DFT results

We ran r²SCAN ΔSCF on a complex of selenium on a lattice site and antimony on a lattice site in elemental silicon-I (charge +1, atom: Sb with 3 Si at 2.55 Å, part of the defect) (remark: such values missed their lab check, which had only other elements; one k-point can split like atoms by about 0.3 eV) and found that its Sb 3d XPS chemical shift vs. Sb on the Si site (q = +1) is -0.96 eV, its Sb 3d BE shift due to initial-state effects, relative to the Sb-on-Si defect at q = +1 is -0.97 eV and its final-state screening term in ΔEB(Sb 3d) relative to Sb_Si(q = +1) is 0.01 eV.